Computed values

LiTlCl2 (space group Cmcm); DFT (r2SCAN); ⟨ε∞⟩: 3.420; long-wavelength index of refraction (isotropic average): 1.849
ScAg3As2O8 (space group C2/m); DFT (PBEsol) (remark: doubtful); ⟨ε∞⟩: 4.782; long-wavelength index of refraction (isotropic average): 2.187
BeZn4Se2Te3 (space group Cm), P = 1 GPa; DFT (PBEsol) (remark: doubtful); ⟨ε∞⟩: 8.204; long-wavelength index of refraction (isotropic average): 2.864
Al2Si2SO5 (space group Cm); DFT (PBEsol); ⟨ε∞⟩: 3.941; long-wavelength index of refraction (isotropic average): 1.985
KAlSi (space group P6_3/mmc); DFT (PBEsol) (remark: doubtful); ⟨ε∞⟩: 14.49; long-wavelength index of refraction (isotropic average): 3.806
ordered RbBr0.75I0.25 (space group Cmmm); DFT (PBEsol); ⟨ε∞⟩: 2.665; long-wavelength index of refraction (isotropic average): 1.632
Ba3SeTe2 (space group Immm); DFT (r2SCAN); ⟨ε∞⟩: 5.153; long-wavelength index of refraction (isotropic average): 2.270
Cd2PAt (space group I-42d); DFT (PBEsol) (remark: doubtful); ⟨ε∞⟩: 8.638; long-wavelength index of refraction (isotropic average): 2.939
LiCdBO3 (space group P-1); r²SCAN+D3(BJ)-ATM; ⟨ε∞⟩: 3.118; long-wavelength index of refraction (isotropic average): 1.766
K2NaAu3C6 (space group C2/m); EV93; ⟨ε∞⟩: 3.997; long-wavelength index of refraction (isotropic average): 1.999
BaS2 (space group I4/mmm); DFT (PBEsol) (remark: doubtful); ⟨ε∞⟩: 5.096; long-wavelength index of refraction (isotropic average): 2.257
MgCd5S6 (space group Cm), -2.4% biaxial strain in the (010) plane; DFT (PBEsol) (remark: doubtful); ⟨ε∞⟩: 5.879; long-wavelength index of refraction (isotropic average): 2.425
Au2ZnSiS2Te2 (space group C2); DFT (PBEsol) (remark: doubtful); ⟨ε∞⟩: 10.37; long-wavelength index of refraction (isotropic average): 3.219
LaSeF (space group P-6m2); DFT (r2SCAN); ⟨ε∞⟩: 5.805; long-wavelength index of refraction (isotropic average): 2.409
K4AuICl2 (space group P2/m); SOGGA; ⟨ε∞⟩: 2.930; long-wavelength index of refraction (isotropic average): 1.712
Sc2ZnGeN4 (space group I-4), +0.8% (110) biaxial strain; r²SCAN+D3(BJ)-ATM; ⟨ε∞⟩: 6.083; long-wavelength index of refraction (isotropic average): 2.466